Calculated properties

InScN₂ [P3m1] by GGA-PBEsol -> electron effective mass m* 0.20 mₑ